Computed values

[MACE-MPA-0 (machine-learned potential)] ordered Ga0.5Al0.5 (space group #39): shear modulus (Hill average) = 15.84 GPa, Young's modulus (Hill average) = 43.52 GPa, Poisson's ratio (Hill average) = 0.374, longitudinal speed of sound in a polycrystal = 4.399 km/s, transverse speed of sound in a polycrystal = 1.976 km/s, elastic Debye temperature = 245.3 K
[SevenNet-0 (machine-learned potential)] potassium tantalum niobium oxide (K3TaNb2O9) (space group #8): shear modulus (Hill average) = 26.75 GPa, Young's modulus (Hill average) = 74.65 GPa, Poisson's ratio (Hill average) = 0.395, longitudinal speed of sound in a polycrystal = 5.471 km/s, transverse speed of sound in a polycrystal = 2.277 km/s, elastic Debye temperature = 322.3 K
[MACE-MPA-0 (machine-learned potential)] Sc2BiO4Br (space group #123): shear modulus (Hill average) = 26.24 GPa, Young's modulus (Hill average) = 71.22 GPa, elastic constant C11 = 151.6 GPa, elastic constant C12 = 83.65 GPa, elastic constant C13 = 41.24 GPa, elastic constant C33 = 125.5 GPa
[MACE-MPA-0 (machine-learned potential)] nickel tin bismuth antimonide (Ni6Sn2BiSb) (space group #25): shear modulus (Hill average) = 45.98 GPa, Young's modulus (Hill average) = 121.5 GPa, Poisson's ratio (Hill average) = 0.322, longitudinal speed of sound in a polycrystal = 4.323 km/s, transverse speed of sound in a polycrystal = 2.216 km/s, elastic Debye temperature = 291.3 K
[GGA-PBE] ordered CuIn0.5Ga0.5O2 (space group #164): shear modulus (Hill average) = 41.68 GPa, Young's modulus (Hill average) = 113.0 GPa, elastic constant C11 = 171.4 GPa, elastic constant C12 = 78.14 GPa, elastic constant C13 = 94.62 GPa
[PET-OMat-S (machine-learned potential)] CrFeCo2P2 (space group P-62m): shear modulus (Hill average) = 107.7 GPa, Young's modulus (Hill average) = 270.6 GPa, elastic constant C11 = 324.0 GPa, elastic constant C12 = 112.2 GPa, elastic constant C13 = 119.1 GPa, elastic constant C33 = 322.1 GPa
[GGA-PBE] potassium platinum nickel hydride (K4PtNiH4) (space group #123): shear modulus (Hill average) = 9.78 GPa, Young's modulus (Hill average) = 24.74 GPa, elastic constant C11 = 30.64 GPa, elastic constant C12 = 13.61 GPa, elastic constant C13 = 7.72 GPa, elastic constant C33 = 38.67 GPa
[PET-OMat-S (machine-learned potential)] ScInN2 (space group R-3m): shear modulus (Hill average) = 94.55 GPa, Young's modulus (Hill average) = 240.6 GPa, elastic constant C11 = 342.4 GPa, elastic constant C12 = 107.1 GPa, elastic constant C13 = 92.28 GPa, elastic constant C33 = 319.9 GPa